Calculated properties

Task: estimate the PBEsol result for LiGaS2 (I-42d).
Answer: static k value 7.8

Q: What does r2SCAN give for In$_{2}$CS (No. 122) (remark: doubtful)?
A: The static k value is 13.8.